formula, symmetry, case, method, result, experiment
zinc-blende AlP, F-43m, at 6 GPa, WC, computed bandgap 1.33 eV, "AlP (zincblende, F-43m) at ambient pressure: band gap 2.43 eV (300 K, indirect)"
rock-salt SrS, Fm-3m, -, PBEsol, average electron effective mass 0.40 m_e, -